First-principles data

Crystal  Case  Method  Remark  Log10 of the rate of crossing the barrier in s⁻¹ (from the gas at 1 Torr, per free site, 25 °C)  Log10 of the rate of crossing the barrier in s⁻¹ (from the gas at 1 Torr, per free site, 250 °C)  Log10 of the rate of crossing the barrier in s⁻¹ (from the gas at 1 Torr, per free site, 600 °C)  Log10 of the rate constant of crossing the barrier in s⁻¹ (from the adsorbed state, 25 °C)  Log10 of the rate constant of crossing the barrier in s⁻¹ (from the adsorbed state, 250 °C)  Log10 of the rate constant of crossing the barrier in s⁻¹ (from the adsorbed state, 600 °C)
mono-F-terminated Si(100)-(2×1) (one F bonded to each dimer atom)  etch step (*Si)2(*SiF)GeF + HF(g) → (*Si)(*SiF)GeF2 + *SiH (HF breaking the Ge-Si back bond; Ge in place of the reacting Si atom), surface area of 1.18 nm² per cell  transition-state theory on r2SCAN+rVV10  this method missed its lab check on barriers  -16.9  -8.4  -3.8  -16.0  -3.7  2.9